Calculated properties

Task: estimate the PET-MAD-S 1.6+D3(BJ) (machine-learned potential) result for rhombohedral Cd₃Mg₂Se₃Te₂ (space group R3m) (-1.5% biaxial strain in the (10-10) plane).
Answer: strain energy 2.797 meV/atom and average in-plane stress (σ_xx + σ_yy)/2 (tensile > 0) -0.994 GPa

Q: What does CHGNet 0.3.0 (machine-learned potential) give for hexagonal Ag₃Cd (space group P6₃/mmc) (-1.5% biaxial strain in the (0001) plane)?
A: The strain energy is 2.104 meV/atom and the average in-plane stress (σ_xx + σ_yy)/2 (tensile > 0) is -1.262 GPa.

Task: estimate the PBEsol result for SrGa2 (space group P6/mmm) (+3% uniaxial strain along [1-100]) (remark: doubtful).
Answer: strain energy 7.616 meV/atom

Task: estimate the PET-OMat-S (machine-learned potential) result for orthorhombic PbSrBaF₆ (space group Imm2) (+2% uniaxial strain along [100], other dimensions held).
Answer: strain energy 2.072 meV/atom and σ_uniaxial (tensile > 0) 1.767 GPa

Task: estimate the PBEsol result for tetragonal HfCdCu₂Se₄ (space group I4̄2m) (-1% uniaxial strain along [001]).
Answer: strain energy 0.284 meV/atom and σ_uniaxial (tensile > 0) -0.325 GPa

Q: What does PET-MAD-S 1.6 (machine-learned potential) give for tetragonal ZnTl₂F₄ (space group I4/mmm) (+1% biaxial strain in the (001) plane)?
A: The strain energy is 0.796 meV/atom and the average in-plane stress (σ_xx + σ_yy)/2 (tensile > 0) is 0.748 GPa.

Q: What does PBEsol give for tetragonal CuAgCs₂Br₆ (space group I4/mmm) (+3% biaxial strain in the (001) plane)?
A: The strain energy is 7.981 meV/atom and the average in-plane stress (σ_xx + σ_yy)/2 (tensile > 0) is 1.304 GPa.

Q: What does r2SCAN+rVV10 give for ScSb3Se6 (space group R-3m) (+1% biaxial strain in the (0001) plane, other dimensions held)?
A: The strain energy is 1.825 meV/atom and the average in-plane stress (σ_xx + σ_yy)/2 (tensile > 0) is 1.150 GPa.

Task: estimate the PET-OMat-S (machine-learned potential) result for Ni2SiO4 (space group Fd-3m) (-0.5% uniaxial strain along [111]).
Answer: strain energy 0.202 meV/atom and σ_uniaxial (tensile > 0) -1.345 GPa

Q: What does MACE-MPA-0 (machine-learned potential) give for 4H-silicon carbide (+1.5% shear strain between [1-100] and [11-20])?
A: The strain energy is 1.180 meV/atom and the stress in shear is 2.378 GPa.

Task: estimate the PET-OMAD-S (machine-learned potential) result for orthorhombic ZnMg₅ (space group Amm2) (+3% biaxial strain in the (100) plane).
Answer: strain energy 8.216 meV/atom and average in-plane stress (σ_xx + σ_yy)/2 (tensile > 0) 2.002 GPa

Task: estimate the PBEsol result for CdTiO3 (space group Pna21) (-2.25% biaxial strain in the (010) plane, other dimensions held).
Answer: strain energy 15.04 meV/atom and average in-plane stress (σ_xx + σ_yy)/2 (tensile > 0) -10.49 GPa

Q: What does PET-OMat-S (machine-learned potential) give for triclinic SnAg₂SrS₃Se (space group P1) (+1.5% uniaxial strain along [010])?
A: The strain energy is 0.353 meV/atom and the σ_uniaxial (tensile > 0) is 0.273 GPa.

Q: What does BEEF-vdW give for Chevrel-phase Mo₃S₄ (-0.75% uniaxial strain along [1-100])?
A: The strain energy is 0.300 meV/atom and the σ_uniaxial (tensile > 0) is -0.525 GPa.

Task: estimate the PBEsol result for monoclinic NbSr₂N₃ (space group C2/c) (+2% biaxial strain in the (001) plane, other dimensions held).
Answer: strain energy 7.243 meV/atom and average in-plane stress (σ_xx + σ_yy)/2 (tensile > 0) 3.343 GPa

Task: estimate the r²SCAN result for beta-mercury sulfide (space group F4̄3m) (+3.6% uniaxial strain along [110]).
Answer: strain energy 4.260 meV/atom and σ_uniaxial (tensile > 0) 1.514 GPa

Q: What does PBEsol give for Ba2SrI6 (space group P-62m) (+1.6% uniaxial strain along [11-20])?
A: The strain energy is 0.773 meV/atom and the σ_uniaxial (tensile > 0) is 0.404 GPa.

Task: estimate the PBEsol result for trigonal Al₃GaSbAs₃ (space group P3m1) (+2.4% biaxial strain in the (0001) plane).
Answer: strain energy 11.84 meV/atom and average in-plane stress (σ_xx + σ_yy)/2 (tensile > 0) 3.167 GPa

Task: estimate the rVV10 result for triclinic C₄N₅Se₃ (space group P1̄) (+1% biaxial strain in the (001) plane).
Answer: strain energy 0.502 meV/atom and average in-plane stress (σ_xx + σ_yy)/2 (tensile > 0) 0.488 GPa

Q: What does MACE-MPA-0 (machine-learned potential) give for NaLaTi2O6 (space group P4/mmm) (+0.8% uniaxial strain along [110])?
A: The strain energy is 0.589 meV/atom and the σ_uniaxial (tensile > 0) is 1.976 GPa.

Task: estimate the optPBE-vdW result for high-temperature hexagonal barium aluminate (+2.4% biaxial strain in the (0001) plane).
Answer: strain energy 9.053 meV/atom and average in-plane stress (σ_xx + σ_yy)/2 (tensile > 0) 4.034 GPa

Q: What does HSE06 give for BC8 silicon (+3% uniaxial strain along [110], other dimensions held)?
A: The strain energy is 9.516 meV/atom and the σ_uniaxial (tensile > 0) is 5.495 GPa.

Task: estimate the r²SCAN result for tetragonal Cd₃BeTe₄ (space group I4̄2m) (+3.38% shear strain between [100] and [001]).
Answer: strain energy 2.787 meV/atom and stress in shear 0.835 GPa

Task: estimate the r²SCAN result for cubic Zn₄P₆N₁₂S (space group I4̄3m) (-3% uniaxial strain along [111]).
Answer: strain energy 8.709 meV/atom and σ_uniaxial (tensile > 0) -7.544 GPa